Computed values

With r2SCAN, we obtain for LaPdScS3 (space group P2_1/m) a shortest Pd–S distance of 2.44 Å, a shortest Sc–S distance of 2.54 Å and a shortest La–S distance of 2.90 Å.
With r2SCAN, we obtain for FrLi3Cl4 (space group Cmcm) a m*_DOS (electrons) of 0.43 mₑ, an electron effective density of states (Nc) at room temperature of 7e+18 cm^-3, a ΔE to next CB of 0.41 eV, a hole effective mass mh* of 1.6 mₑ, an effective hole mass for density of states calculations of 6.1 mₑ and a VB effective density of states at room temperature of 3.8e+20 cm^-3.
With r²SCAN+rVV10, we obtain for Ba2ZnS3 (space group Pnma) an EFG tensor eigenvalue Vzz for Zn of -2.94 ×10²¹ V/m², an asymmetry parameter η of the Zn EFG tensor of 0.09, a modulus of the zinc nuclear quadrupole coupling e²Qq/h of 8.66 MHz and a highest pure quadrupole resonance frequency of zinc of 2.59 MHz.
With r²SCAN+rVV10, we obtain for Y2S (space group P4/nmm) a bare plasma frequency ωpl of 2.48 eV, a square root of the mean-square Fermi velocity of 4.29 ×10⁵ m/s, a product of electrical resistivity ρ and carrier mean free path λ of 35.7 ×10⁻¹⁶ Ω m², a minimum plasma frequency of 1.07 eV, a largest intraband plasma frequency of 2.94 eV and a ρλ product along the best axis of 25.3 ×10⁻¹⁶ Ω m².